First-principles data

According to optB88-vdW on rev-vdW-DF2 geometries, an ordered monolayer of the carboxylic acid C7HF5O2 (R-COOH → RCOO* + H*, R = pentafluorophenyl, H* on a surface anion) on HfO<sub>2</sub>(-111) (monoclinic, clean surface) (Γ = 2.29 molecules nm⁻², 1/cell) (remark: not checked against measurements) has a reaction energy per molecule relative to the uncoated surface and gas-phase molecules (negative = favorable) of -3.06 eV.